First-principles data

According to RPBE, ordered PtGe0.5Si0.5(100) surface in Pmma, orthorhombic (5.0-Å-thick slab) has an average DOS within approximately ±0.2 eV of the Fermi level of 0.167 states/eV per atom.